{"formula": "PaCs2OCl5", "sg": "I4mm", "xc": "r²SCAN+rVV10 shifted to the HSE06 gap", "long-wavelength limit of the optical refractive index n∞": 1.70, "high-frequency dielectric constant": 2.89, "real part of the complex refractive index at 589 nm": 1.72, "long-wavelength Δn": 0.013, "birefringence at 589 nm": 0.011, "Abbe number": 43}
{"formula": "Ag6Mo2O7ClF3", "sg": "P3m1", "xc": "r²SCAN shifted to the HSE06 gap", "long-wavelength limit of the optical refractive index n∞": 2.13, "high-frequency dielectric constant": 4.55, "real part of the complex refractive index at 589 nm": 2.22, "long-wavelength Δn": 0.057, "birefringence at 589 nm": 0.072, "Abbe number": 16}
{"formula": "NH5FeP3O10", "sg": "C2/c", "xc": "r²SCAN+U shifted to the HSE06 gap", "long-wavelength limit of the optical refractive index n∞": 1.60, "high-frequency dielectric constant": 2.55, "real part of the complex refractive index at 589 nm": 1.62, "long-wavelength Δn": 0.051, "birefringence at 589 nm": 0.059, "Abbe number": 35}
{"formula": "RhPTe", "sg": "P213", "xc": "r²SCAN shifted to the HSE06 gap", "long-wavelength limit of the optical refractive index n∞": 4.26, "high-frequency dielectric constant": 18.1, "real part of the complex refractive index at 589 nm": 6.10, "E_onset (direct absorption, α = 1/μm) [eV]": 1.69, "calculated onset energy in excess of the band gap Eg [eV]": 0.43, "E_onset (direct absorption, α = 10/μm) [eV]": 2.03}
{"formula": "NpGdO5", "sg": "C2/c", "xc": "r²SCAN shifted to the HSE06 gap", "long-wavelength limit of the optical refractive index n∞": 2.13, "high-frequency dielectric constant": 4.54, "real part of the complex refractive index at 589 nm": 2.22, "long-wavelength Δn": 0.180, "birefringence at 589 nm": 0.190, "Abbe number": 16}
{"formula": "SnScAgSe3", "sg": "Pnma", "xc": "r²SCAN+rVV10 shifted to the HSE06 gap", "long-wavelength limit of the optical refractive index n∞": 3.28, "high-frequency dielectric constant": 10.8, "real part of the complex refractive index at 589 nm": 4.56, "long-wavelength Δn": 0.292, "birefringence at 589 nm": 1.352, "E_onset (direct absorption, α = 1/μm) [eV]": 1.75}
{"formula": "MgCuGe2O6", "sg": "C2/c", "xc": "r²SCAN shifted to the HSE06 gap", "long-wavelength limit of the optical refractive index n∞": 1.79, "high-frequency dielectric constant": 3.20, "real part of the complex refractive index at 589 nm": 1.82, "long-wavelength Δn": 0.062, "birefringence at 589 nm": 0.069, "Abbe number": 39}
{"formula": "CdAlSbS", "sg": "R3m", "xc": "r²SCAN+rVV10 shifted to the HSE06 gap", "long-wavelength limit of the optical refractive index n∞": 2.72, "high-frequency dielectric constant": 7.37, "real part of the complex refractive index at 589 nm": 3.02, "long-wavelength Δn": 0.027, "birefringence at 589 nm": 0.124, "E_onset (direct absorption, α = 1/μm) [eV]": 2.06}
{"formula": "Zr2AgBaF11", "sg": "I41/a", "xc": "r²SCAN shifted to the HSE06 gap", "long-wavelength limit of the optical refractive index n∞": 1.60, "high-frequency dielectric constant": 2.55, "real part of the complex refractive index at 589 nm": 1.61, "long-wavelength Δn": 0.021, "birefringence at 589 nm": 0.022, "Abbe number": 75}
{"formula": "AuSrSbTe3", "sg": "P21/m", "xc": "r²SCAN+rVV10 shifted to the HSE06 gap", "long-wavelength limit of the optical refractive index n∞": 3.81, "high-frequency dielectric constant": 14.6, "real part of the complex refractive index at 589 nm": 4.85, "long-wavelength Δn": 0.208, "birefringence at 589 nm": 0.362, "E_onset (direct absorption, α = 1/μm) [eV]": 1.38}
{"formula": "Rb2CeB2O6", "sg": "R-3m", "xc": "r²SCAN shifted to the HSE06 gap", "long-wavelength limit of the optical refractive index n∞": 1.78, "high-frequency dielectric constant": 3.18, "real part of the complex refractive index at 589 nm": 1.84, "long-wavelength Δn": 0.123, "birefringence at 589 nm": 0.146, "Abbe number": 18}
{"formula": "C15H16N2O5", "sg": "P21", "xc": "r²SCAN+rVV10 shifted to the HSE06 gap", "long-wavelength limit of the optical refractive index n∞": 1.77, "high-frequency dielectric constant": 3.13, "real part of the complex refractive index at 589 nm": 1.83, "long-wavelength Δn": 0.333, "birefringence at 589 nm": 0.415, "Abbe number": 16}
{"formula": "C17H13Cl2NO4", "sg": "P-1", "xc": "r²SCAN+rVV10 shifted to the HSE06 gap", "long-wavelength limit of the optical refractive index n∞": 1.80, "high-frequency dielectric constant": 3.23, "real part of the complex refractive index at 589 nm": 1.86, "long-wavelength Δn": 0.326, "birefringence at 589 nm": 0.393, "Abbe number": 14}
{"formula": "Fe2SrI8", "sg": "C2/m", "xc": "r²SCAN+U+rVV10 shifted to the HSE06 gap", "long-wavelength limit of the optical refractive index n∞": 2.11, "high-frequency dielectric constant": 4.46, "real part of the complex refractive index at 589 nm": 2.51, "long-wavelength Δn": 0.128, "birefringence at 589 nm": 0.417, "E_onset (direct absorption, α = 1/μm) [eV]": 2.19}
{"formula": "phosphoryl nitride", "sg": "Cc", "xc": "r²SCAN shifted to the HSE06 gap", "long-wavelength limit of the optical refractive index n∞": 1.77, "high-frequency dielectric constant": 3.12, "real part of the complex refractive index at 589 nm": 1.79, "long-wavelength Δn": 0.121, "birefringence at 589 nm": 0.130, "Abbe number": 59}
{"formula": "C4H3BrN2O", "sg": "P21/c", "xc": "r²SCAN+rVV10 shifted to the HSE06 gap", "long-wavelength limit of the optical refractive index n∞": 1.86, "high-frequency dielectric constant": 3.45, "real part of the complex refractive index at 589 nm": 1.92, "long-wavelength Δn": 0.532, "birefringence at 589 nm": 0.585, "Abbe number": 17}
{"formula": "SrCuTe2O6", "sg": "C2/c", "xc": "r²SCAN shifted to the HSE06 gap", "long-wavelength limit of the optical refractive index n∞": 1.89, "high-frequency dielectric constant": 3.58, "real part of the complex refractive index at 589 nm": 1.93, "long-wavelength Δn": 0.141, "birefringence at 589 nm": 0.163, "Abbe number": 29}
{"formula": "SrBiCuOSe2", "sg": "P21/m", "xc": "r²SCAN shifted to the HSE06 gap + SOC", "long-wavelength limit of the optical refractive index n∞": 3.06, "high-frequency dielectric constant": 9.34, "real part of the complex refractive index at 589 nm": 3.56, "long-wavelength Δn": 0.892, "birefringence at 589 nm": 1.641, "E_onset (direct absorption, α = 1/μm) [eV]": 1.58}
{"formula": "trihafnium tetranitride", "sg": "Pnma", "xc": "r²SCAN shifted to the HSE06 gap", "long-wavelength limit of the optical refractive index n∞": 2.84, "high-frequency dielectric constant": 8.09, "real part of the complex refractive index at 589 nm": 3.07, "long-wavelength Δn": 0.123, "birefringence at 589 nm": 0.174, "E_onset (direct absorption, α = 1/μm) [eV]": 2.39}
{"formula": "C12H14Cl2N2Zn", "sg": "C2/c", "xc": "r²SCAN+rVV10 shifted to the HSE06 gap", "long-wavelength limit of the optical refractive index n∞": 1.75, "high-frequency dielectric constant": 3.08, "real part of the complex refractive index at 589 nm": 1.79, "long-wavelength Δn": 0.150, "birefringence at 589 nm": 0.167, "Abbe number": 27}
{"formula": "SrCaMnP2O8", "sg": "P-1", "xc": "r²SCAN+U shifted to the HSE06 gap", "long-wavelength limit of the optical refractive index n∞": 1.67, "high-frequency dielectric constant": 2.79, "real part of the complex refractive index at 589 nm": 1.69, "long-wavelength Δn": 0.020, "birefringence at 589 nm": 0.021, "Abbe number": 67}
{"formula": "tricalcium tellurate", "sg": "R-3", "xc": "r²SCAN shifted to the HSE06 gap", "long-wavelength limit of the optical refractive index n∞": 1.77, "high-frequency dielectric constant": 3.13, "real part of the complex refractive index at 589 nm": 1.79, "long-wavelength Δn": 0.012, "birefringence at 589 nm": 0.013, "Abbe number": 49}
{"formula": "orthorhombic calcium metatantalate", "xc": "r²SCAN shifted to the HSE06 gap", "long-wavelength limit of the optical refractive index n∞": 2.07, "high-frequency dielectric constant": 4.30, "real part of the complex refractive index at 589 nm": 2.12, "long-wavelength Δn": 0.080, "birefringence at 589 nm": 0.094, "Abbe number": 32}
{"formula": "Pu2ScTl3S6", "sg": "C2/m", "xc": "r²SCAN+rVV10 shifted to the HSE06 gap", "long-wavelength limit of the optical refractive index n∞": 2.61, "high-frequency dielectric constant": 6.83, "real part of the complex refractive index at 589 nm": 2.86, "long-wavelength Δn": 0.061, "birefringence at 589 nm": 0.174, "E_onset (direct absorption, α = 1/μm) [eV]": 2.23}